When MoSSe in P-3m1 is calculated with PBE+D3(BJ), the mean atomic volume is 18.5 A^3/atom.